Computed values

[LAK] CaCdGe (P-62m), r²SCAN geometry (remark: its Fermi surface is small, so slight doping could change this greatly): ballistic conductance per unit area across the (0001) plane = 0.0129 ×10¹⁵ S/m², ballistic conductance per unit area across the (10-10) plane = 0.0106 ×10¹⁵ S/m², ballistic conductance per unit area across the (11-20) plane = 0.0105 ×10¹⁵ S/m², ballistic conductance per unit area across the (10-11) plane = 0.0126 ×10¹⁵ S/m²
[transition-state theory on HSE06-D3(BJ)//r2SCAN+rVV10] Cu2O(100) with 5.6×10¹⁴ cm⁻² bridging OH (copper native oxide model), reaction [C2H3O2]* + Ru(tmm)(CO)3 → [C2H3O2]Ru(tmm)(CO)2* + CO (Ru(tmm)(CO)3 = tricarbonyl(trimethylenemethane)ruthenium) at a full inhibitor layer of acetic acid (bound by AcOH + OH* → C2H3O2* + H2O; 5.6 per nm²), less one molecule per cell,, 1.43 nm² slab cell, gas phase at 10 Pa (remark: not checked against measurements; an unconfirmed saddle; with estimated vibrations): Arrhenius activation energy at 250 °C, relative to the adsorbed state = 2.17 eV, base-10 logarithm of the unimolecular rate constant from the adsorbed state in s⁻¹ at 250 °C = -8.5, log10 of the backward rate constant (s⁻¹) at 250 °C = 6.6, log10 of the fraction of impinging molecules that react at 250 °C = -20.3
[HISS] quartz (SiO2) (P3221), Si-site Re, total magnetic moment 4 μB for q = -1 and 3 μB for q = -2, metastable configuration at q = -1: mass-weighted displacement ΔQ between charge states -1 and -2 = 11.55 amu^½ Å, ΔR_max between charge states -1 and -2 = 1.50 Å
[scalar-relativistic MP2] free pair of neutral scandium and zirconium atoms, spin-polarized (unrestricted), lowest state found (remark: unlike r2SCAN's): N↑ − N↓ at 2.2 Å separation = 5
[RPBE//rev-vdW-DF2] Mo(C6H6)2* → Mo(C6H6)* + C6H6* on Si-terminated tetragonal MoSi2(112) (remark: this method puts whole depositions too far uphill): reaction energy with each species adsorbed separately = -2.70 eV
[CCSD(T)//ωB97X-D3(BJ)] the gas-phase dissociative electron attachment e⁻ + ZnCl2(CO) → ZnCl(CO)⁻ + Cl (remark: not checked against measurements): thermodynamic threshold energy at 0 K = 2.41 eV
[ωB97M-V/SMD//B3LYP-D4] acid hydrolysis of the Si–N bond in the silicon nitride cluster model SiF3-N(SiH3)2 by H3O⁺ in aqueous solution, 3 additional explicit waters, etchant concentration 1 mol/L, associative mechanism, alternative to the lowest-energy path located (remark: this method missed its lab check; ωB97M-V's Si-N barriers are far below those from measured etch rates): Gibbs energy of activation at 25 °C taken as the largest increase from the reactants or any preceding minimum = 72.3 kJ/mol
[optB88-vdW//rev-vdW-DF2] decomposition of chemisorbed or physisorbed AlClF2 to surface-bound AlF2 and Cl on Al/Ni-terminated NiAl(110) (remark: the same calculation in rev-vdW-DF2 missed its lab check; the saddle has no imaginary mode on a rigid slab): E_a from the adsorbed reactant = 0.61 eV, apparent activation barrier, referenced to the gas-phase reactant = -1.36 eV
[r2SCAN+rVV10] SiO2 (amorphous, Si:OH = 6:1, model formula Si36O75H6), reaction Si-OH + H2 → Si-H + H2O of one molecule with one Si-OH bond, at one 1.62 Å bond picked as typical, with the attacked Si bonded to 4 O, and the leaving O to 1 H and 1 Si at an angle of 124° to the bond, with the molecule beside it, before it reacts (remark: the glass is a bond-switching model): Bader effective charge of the Si being attacked = 3.26 e, atoms-in-molecules (AIM) net charge of the leaving oxygen = -1.44 e, net Bader charge on the reacting molecule's attacking H = 0.00 e, AIM charge on the hydrogen atom being transferred = 0.00 e
[r2SCAN + T-matrix and Boltzmann transport] monoclinic Ga2O3, Ga-site Pt, Ga_oct site, charge state +1, n_def = 1 × 10²⁰ cm⁻³, scattering by free carriers not included, isotropic average (remark: this method missed its lab check on dopants that give free carriers; the defect's scattering is probably a little low): k_L (T = 300 K, boundary scattering length 20 nm) = 5.70 W/(m·K), k_L (T = 300 K, boundary scattering length 100 nm) = 9.12 W/(m·K), k_L (T = 300 K, boundary scattering length 1000 nm) = 13.6 W/(m·K)
[r2SCAN on PBEsol geometries] Ni2Al3 (P-3m1), randomly distributed O interstitials, concentration of 12.0 per 100 lattice sites, initially placed at the site identified by a DFT search (remark: the interstitials may not be on their most stable site; many interstitials left their starting site; not fully relaxed): approximate Al share of the projected DOS at the Fermi level = 14 %, approximate Ni share of the projected DOS at the Fermi level = 81 %, approximate O share of the projected DOS at the Fermi level = 5 %
[ωB97M-V/SMD//B3LYP-D4] Al-N cleavage by OH⁻(aq) in a model of AlN in alkali (cluster: [Al(OH)3-NH2]⁻), 3 extra explicit H2O, [etchant] = 1 M, hydrolysis pathway (remark: this method missed its lab check; continuum solvation is poor at so high a charge; includes the metal's uptake of water; the metal may hold too few waters): reactant-complex free energy at 25 °C, referenced to the free reactants = -10.4 kJ/mol, free energy barrier to Al–N bond breaking measured from the isolated reactants at 25 °C = -4.0 kJ/mol, G(product complex) − G(separated reactants) at 25 °C = -28.0 kJ/mol
[r2SCAN+rVV10] polar orthorhombic (Pca21) ZrO2 with Tm on 12.5% of the cation sites and compensating vacancies on 3.12% of the O sites, stress-free, one quasi-random Zr28Tm4O62 cell, single domain, axis 1 the long one and 3 along the polarization as counted from fluorite (remark: not checked against measurements): elastic stiffness coefficient c44 (Voigt notation) = 60 GPa, elastic stiffness coefficient c55 (Voigt notation) = 66 GPa, elastic stiffness coefficient c66 (Voigt notation) = 88 GPa
[ωB97X-D3(BJ)] gaseous Zr(OMe)2⁺, doublet, cation of: dimethoxozirconium: Zr partial atomic charge (Hirshfeld) = 1.09 e, Hirshfeld q(OMe) per ligand = -0.04 e, Hirshfeld atomic spin population of zirconium = 0.98, integrated Hirshfeld spin density on each methoxo ligand = 0.01
[PBEsol (partly with r2SCAN force constants) + T-matrix and Boltzmann transport] alpha-Al2O3 (R-3c), P interstitial, charge state +3, free-carrier scattering neglected, defect concentration 1 × 10²⁰ cm⁻³, T = 300 K, RTA (remark: the same calculation in r2SCAN missed its lab check on dopants that give free carriers; the defect's scattering is probably a little low): phonon frequency at 50% thermal conductivity accumulation = 3.7 THz, mean free path below which phonons carry 50% of the heat = 70 nm
[r2SCAN+rVV10] AlMe2Cl adsorbed on fluorinated rutile TiO2(110), with 5.2 terminal F and 5.2 bridging F per nm², coverage 0.87 per nm², intact (remark: the gap nearly closes, so it's sensitive to the cell and method; the surface is metastable, as it has a lower form; at best metastable, as a reacted form is lower in r2SCAN+rVV10): shortest Al-F bond length between adsorbate and surface = 1.76 Å, largest Al-C bond length change upon adsorption = 0.094 Å
[LAK + Landauer transport] the Ti-terminated C49 TiSi2(010) / 8 F atoms per nm² / Si2-terminated C49 TiSi2(010) junction, listed from the bottom up, close-packed rows parallel (remark: the same calculation in r2SCAN missed its lab check on sharp joins of pure metals; an idealized interface): resistance-area product = 16.4 fΩ m², mean electron reflectance = 77.6 %, ballistic Landauer conductance per unit area = 0.04748 ×10¹⁵ S/m²
[r2SCAN+rVV10] amorphous HfO2 with 6.7 OH per 100 Å² of surface, reaction O-H* + HfCp2Cl2 → O-Hf(C5H5)Cl2* + CpH (HfCp2Cl2 = dichlorobis(cyclopentadienyl)hafnium) at a full inhibitor layer of bis(dimethylamino)dimethylsilane (bound by SiMe2(NMe2)2 + H* → SiC4H12N* + C2H7N; 1.7 per nm²), less one molecule per cell,, 1.19 nm² surface unit cell (remark: not checked against measurements; one patch of a glass that a learned potential made): energy change of reaction from isolated reactants to adsorbed products = -1.25 eV, reaction energy including product desorption, relative to the separated reactants = -0.58 eV
[RPBE//rev-vdW-DF2] the reaction IrCl3* + Si(CH3)3* → IrCl2* + SiCl(CH3)3* on Ir(111): transition-state energy relative to the separately adsorbed reactants = 1.64 eV
[ωB97M-V//ωB97X-D3(BJ)] the gas-phase dissociative ionization e⁻ + Pt(PF3)2 → Pt(PF3)⁺ + PF3 + 2 e⁻ (remark: not checked against measurements; far from the other functionals): thermodynamic threshold energy at 0 K = 10.31 eV
[DFT-PBEsol] zinc blende Ga0.75Sc0.25N with La on 16.7% of the cation sites, stress-free, one quasi-random Ga28Sc12La8N48 cell (remark: not checked against measurements): energy relative to the wurtzite-type (B4) structure = 46.6 meV per formula unit
[r2SCAN+rVV10] perovskite cell of 8 SrTiO3 units with 4 of its strontium atoms replaced by barium, one quasi-random cell, (001) film at +1% biaxial strain, space group Ama2 (remark: not checked against measurements; for one orientation of the dopants): maximum O displacement from the ideal position = 0.07 Å
[ωB97M-V//ωB97X-D3(BJ)] gas-phase ion-pair formation e⁻ + Ru(CO)3(CNMe) → Ru(CO)2(CNMe)⁻ + CO⁺ + e⁻, CNMe: methyl isocyanide (remark: not checked against measurements): thermodynamic threshold energy at 0 K = 14.88 eV
[DFT-r2SCAN] wurtzite GaN containing 8.33 at.% lanthanum relative to total cations, (0001) film, 0% biaxial strain, Ga44La4N48 SQS cell, homogeneous polarization switching via the h-BN-like structure (remark: not checked against measurements): activation barrier for ferroelectric switching = 492.7 meV per formula unit, relative energy of the reversed state (initial state = 0, dopants not redistributed) = 1.2 meV per formula unit, P_s along c (ΔP/2) = 125.8 μC/cm2